PBEsol gives tin carbide in No. 186 a calculated energy gap of 0.66 eV.

PBE gives ordered CdS0.5Se0.5 in No. 156 a V/N of 27.9 A^3/atom.